Calculated properties

GGA-PBEsol gives the (110) facet of Hf1 Rh1 Sc1 Zn1 (P4mm, No. 99) (6.9 Å film) a surface energy of 1.65 J/m2. MACE-MPA-0 (machine-learned potential) gives the (110) surface of NiSbAs (Pmn21) (8.9 Å film) a surface energy of 0.64 J/m2. HSE predicts that the neutral point defect V_Pt in Co2 Pt1 Te4 (Fd-3m, No. 227) (28-atom cell) has a density of states within about 0.4 eV of the Fermi level of 0.309 states/eV per atom. BEEF-vdW gives the point defect In_Si in Si1 Ta2 (I4/mcm, No. 140) (1 in 8) a substitution energy of 3.63 eV. r2SCAN+rVV10 gives the point defect Ag_Mg in ordered Mg₀.₄Cd₀.₂Zn₀.₄Te (I-4m2, No. 119) (1 in 10) a substitution energy of 2.70 eV. HSE gives a (110)-oriented film of La2 Sc1 (about 10 Å thick, with Ag for the outermost La) a work function of 3.41 eV. PBEsol+DMFT gives MnRh2Al (Fm-3m) a calculated band gap of 0.00 eV. GGA-PBEsol gives the point defect Al_Sn in a sheet of S2 Se2 Sn1 Zr1 (under -0.5% of biaxial strain in its plane, 16.7% Al) (remark: doubtful) a work function of 6.18 eV. PET-OMAD-S (machine-learned potential) gives a neutral As-on-In antisite (site 6 of 6) in In6NAs5 (P3m1) (36-atom cell, from the pure elements) a formation energy of 1.38 eV. r²SCAN gives C1 Co2 Mn1 Sc1 (P4/mmm, No. 123) (remark: doubtful) a volume of 11.5 Å³/atom. r²SCAN gives the neutral point defect V_Cs in Cs1 Hg1 Na1 Te2 (C2/m, No. 12) (30-atom cell) a mean outward shift of the defect site's first shell of neighbours of 0.032 Å and a largest shift of a host atom of 0.137 Å. GGA-PBEsol predicts that As substituting for S in Ag4TeO4S (P213) (1 in 4) has a calculated widest gap near the Fermi level of 0.746 eV and a calculated gap between filled and empty levels of 0.000 eV. GGA-PBEsol predicts that Ti2NbZn (P4/mmm) has a density of states within about 0.4 eV of the Fermi level of 1.020 states/eV per atom. r²SCAN predicts that the neutral point defect Sb_Al (next to 3 As and 1 Sb) in Al2 As4 Ga5 Sb3 (P1, No. 1) (42-atom cell, from the pure elements) has a formation energy of 2.32 eV. r2SCAN+D3(BJ) gives the point defect Pd_S in Ga1 S1 (R-3m, No. 166) (1 in 14) a substitution energy of 2.16 eV. r2SCAN0 predicts that the point defect Si_Sn in Ag2 Be1 S4 Sn1 (I-42m, No. 121) (1 in 4) has a calculated widest gap near the Fermi level of 2.752 eV and a calculated gap between filled and empty levels of 2.752 eV. SevenNet-0 (machine-learned potential) gives Bi1 O4 Ru1 (Cmcm, No. 63) a shear modulus (Hill average) of 30.72 GPa, a Young's modulus (Hill average) of 83.23 GPa, a Poisson's ratio (Hill average) of 0.354, a longitudinal speed of sound in a polycrystal of 4.222 km/s, a transverse speed of sound in a polycrystal of 2.004 km/s and an elastic Debye temperature of 281.7 K. GGA-PBEsol gives the neutral point defect Ir_Al (4-fold site) in Al6 Ir1 Si2 (P31m, No. 157) (27-atom cell) a density of states within about 0.4 eV of the Fermi level of 0.305 states/eV per atom. HSE gives the (101) surface of Co2CuAl3 (P4/mmm) (8.1 Å film) a spin polarisation near the Fermi level of 17.41 % and a largest spin moment on one atom of 1.694 μB. HSE predicts that the (11-20) facet of Ba1 Cu2 Ni1 (R-3m, No. 166) (8.3 Å film) (remark: doubtful: it includes the strain energy of another functional's geometry) has a surface energy of 0.83 J/m2. r2SCAN+D3(BJ) gives Br2 Cl4 H1 Os1 (C2/m, No. 12) (remark: doubtful) a mean electron effective mass of 1.44 m_e. GGA-PBEsol predicts that Ni5 Pd2 Pt2 (C2/m, No. 12) has a density of states within about 0.2 eV of the Fermi level of 1.576 states/eV per atom, a spin polarisation near the Fermi level of -65.26 % and a largest spin moment on one atom of 0.800 μB. HSE gives the neutral point defect Al_In in ordered In₀.₂₅Ga₀.₅Al₀.₂₅As (Pmm2, No. 25) (32-atom cell) a calculated widest gap near the Fermi level of 1.379 eV and a calculated gap between filled and empty levels of 1.379 eV. PET-MAD-S 1.6 (machine-learned potential) gives H4 K1 Mg1 Rb1 (I4mm, No. 107) a bulk modulus of 22 GPa.